{"compound": "TiCa6O8", "space_group": "Fm-3m", "system": "neutral Ti_Ca, 30-atom cell", "method": "revPBE0", "remark": "doubtful: the cells may be in different spin or electronic states, so their differences needn't come from the stated change", "computed widest DOS gap near the Fermi level EF [eV]": 1.644}
{"compound": "lakargiite (calcium zirconate)", "method": "PBEsol", "computed widest DOS gap near the Fermi level EF [eV]": 4.005, "computed highest occupied to lowest unoccupied eigenvalue gap [eV]": 4.005}
{"compound": "ZnCu2SiSe2Te2", "space_group": "Fmm2", "method": "sX-LDA", "computed widest DOS gap near the Fermi level EF [eV]": 0.772, "computed highest occupied to lowest unoccupied eigenvalue gap [eV]": 0.772}
{"compound": "Ga4In3PAs6", "space_group": "P1", "system": "neutral V_Ga (site 4 of 4), 28-atom cell", "method": "HSE06", "remark": "doubtful", "computed widest DOS gap near the Fermi level EF [eV]": 0.564, "cell spin magnetic moment [Bohr magnetons]": 0.250, "largest local magnetic moment (spin contribution) [Bohr magnetons]": 0.088}
{"compound": "BaIn2S2Se2", "space_group": "Cccm", "system": "neutral Ba-on-In antisite, 28-atom cell", "method": "HSEsol", "computed widest DOS gap near the Fermi level EF [eV]": 2.283, "computed highest occupied to lowest unoccupied eigenvalue gap [eV]": 0.000, "cell spin magnetic moment [Bohr magnetons]": 1, "largest local magnetic moment (spin contribution) [Bohr magnetons]": 0.229}
{"compound": "ordered In0.75Al0.25P0.75Sb0.25", "space_group": "Cm", "system": "neutral H_i, 32-atom cell", "method": "AM05", "computed widest DOS gap near the Fermi level EF [eV]": 0.279, "computed highest occupied to lowest unoccupied eigenvalue gap [eV]": 0.000}
{"compound": "CsPSSe2", "space_group": "Immm", "method": "LDA", "computed widest DOS gap near the Fermi level EF [eV]": 1.174, "computed highest occupied to lowest unoccupied eigenvalue gap [eV]": 1.174}
{"compound": "ordered Sn0.75Ge0.25O2", "space_group": "Pmmm", "system": "neutral V_O (site 1 of 4), 24-atom cell", "method": "HSE06", "computed widest DOS gap near the Fermi level EF [eV]": 1.504, "computed highest occupied to lowest unoccupied eigenvalue gap [eV]": 1.504}